Simulation summary

At the HSEsol level, AgZrRuRh (space group F-43m) (remark: without LO-TO splitting) shows a top zone-centre optical mode of 183 1/cm.
According to r2SCAN0, BeCd4SeTe4 (space group Imm2) has a calculated lowest direct band-gap energy E_dir of 2.557 eV.
According to DFT-LDA, AuKS2 (space group Pmmm) (remark: doubtful: the gap is so narrow that the bands may be crossed or inverted) has a calculated lowest direct band-gap energy E_dir of 0.764 eV.
According to HSE06+D3, rhombohedral S2W ([11-20]–[0001] shear strain: +2.25%) has a calculated lowest direct band-gap energy E_dir of 2.421 eV, a strain energy of -0.163 meV/atom and a τ_shear of 0.237 GPa. In experiments on unstrained S2W (3R, R3m), the smallest direct gap is 2.06 eV (77 K, A exciton transition energy, exciton binding not added).
At the r2SCAN+D3(BJ) level, Au3NbTa (space group Cmcm) shows an E_f of -0.11 eV/atom.
According to r2SCAN meta-GGA, KLaO2 (space group P63/mmc) has a lowest q = 0 optical phonon frequency ν_opt (minus sign if imaginary) of 36.58 1/cm, a one-third of the trace of the high-frequency dielectric tensor of 3.466, a zero-frequency electronic refractive index (directional average) of 1.862 and a ne − no of -0.194.
According to rVV10, Bi4Se2S (space group R-3m) (at 3 GPa) has a lowest q = 0 optical phonon frequency ν_opt (minus sign if imaginary) of 32.89 1/cm.
At the PET-OMAD-S (machine-learned potential) level, AuNa5O2Te (space group P4/mmm) shows a bulk modulus B0 of 33 GPa.
At the r2SCAN meta-GGA level, Mo2Si6Zr (space group C222) (remark: doubtful: the average over energy may be far from the value at the Fermi level itself, and can even change the other way) shows a density of states within about 0.2 eV of the Fermi energy of 0.233 states/eV per atom.
According to DFT (PBEsol), Sr2MgS3 (space group P-3m1) has a zero-frequency electronic refractive index (directional average) of 2.288 and a ne − no of 0.007.
According to MACE-MPA-0 (machine-learned potential), AuBaNaSe2 (space group P2/c) has a shear modulus (VRH average) of 11.54 GPa, an E_VRH of 30.54 GPa, a Poisson's ratio (Voigt–Reuss–Hill average) of 0.323, a polycrystalline longitudinal sound velocity of 2.824 km/s, a S-wave velocity of the polycrystalline material of 1.444 km/s and a Debye temperature from elastic constants of 153.4 K.
At the SOGGA level, InLaLi4 (space group Cmmm) shows an average volume per atom of 21.6 Å3/atom.